r²SCAN+D4 run on Ba2 Br1 I1 O1 in C2/m, no. 12, at the lattice parameters of Sr2OBrI (remark: without LO-TO splitting) finished: highest phonon wavenumber at q = 0 (without LO–TO splitting) = 441 cm⁻¹
PET-OMat-S (machine-learned potential) run on Ag3 In1 Sc2 Se6 in C2/m, no. 12 finished: arithmetic mean of the Voigt and Reuss shear moduli = 12.08 GPa, Hill Young's modulus E_H = 33.29 GPa, maximum zone-centre vibrational frequency of the computational cell = 262.2 cm⁻¹, enthalpy of mixing ΔH_mix from the R-3m end members AgScSe2 and AgInSe2 = 13.46 meV atom⁻¹, polycrystalline Poisson's ratio ν (Hill average) = 0.378, longitudinal acoustic velocity (polycrystalline average) = 3.505 km s⁻¹
HISS run on Bi1 Mo1 Sb1 in I4/mmm, no. 139, +1.5% (001) biaxial strain (remark: doubtful) finished: density of states within about 0.2 eV of the Fermi energy = 0.432 states/eV per atom
r²SCAN+SOC run on Ag1 Cl2 Cs2 F4 Tl1 in I4/mmm, no. 139 (remark: doubtful: the cell and its end members may not have kept one structure) finished: enthalpy of mixing ΔH_mix from the Fm-3m end members Cs2AgTlF6 and Cs2AgTlCl6 = 53.35 meV atom⁻¹
mBEEF run on Al3 Fe4 Mn2 Sn3 in Imm2, no. 44 finished: density of states within about 0.4 eV of the Fermi energy = 0.493 states/eV per atom, near-E_F spin polarization = -42.51 %, largest local spin magnetic moment μ_spin = 3.039 μ_B
GGA-PBEsol run on C2 N2 Nb1 Ti3 in I4/mmm, no. 139, at the lattice parameters of HfTi3C2N2 finished: calculated band gap = 0.00 eV
HSE run on Al3 As3 In2 P2 in R3m, no. 160, +1% (0001) biaxial strain, out-of-plane dimension fixed finished: calculated lowest direct band-gap energy E_dir = 2.062 eV
r²SCAN run on Br3 Cl1 Cs1 Cu2 Tl1 in P1, no. 1, +1.2% (001) biaxial strain finished: longest Cl bond length in the first coordination shell = 2.125 angstrom, out-of-plane strain normal to (001) = -1.487 %
HISS run on BaCa2Zn2 in Cmmm finished: calculated band gap = 0.00 eV
MACE-MPA-0 (machine-learned potential) run on Ag1 Ga1 Sc1 in P-6m2, no. 187 finished: arithmetic mean of the Voigt and Reuss shear moduli = 41.78 GPa, Hill Young's modulus E_H = 106.5 GPa, single-crystal elastic constant C11 = 169.4 GPa, single-crystal elastic constant C12 = 71.33 GPa, single-crystal elastic constant C13 = 37.26 GPa, single-crystal elastic constant C33 = 108.5 GPa
PET-OMAD-S (machine-learned potential) run on Ge9 Sn5 in R3m, no. 160 finished: ΔE_f = 0.04 eV per atom
SevenNet-l3i5 (machine-learned potential) run on Be1 Mn4 Se2 Te3 in Cm, no. 8 (remark: not the ground state) finished: arithmetic mean of the Voigt and Reuss shear moduli = 12.40 GPa, Hill Young's modulus E_H = 34.40 GPa, polycrystalline Poisson's ratio ν (Hill average) = 0.387, longitudinal acoustic velocity (polycrystalline average) = 3.822 km s⁻¹, transverse sound velocity v_t of the polycrystalline aggregate = 1.642 km s⁻¹, θ_D^el = 182.4 K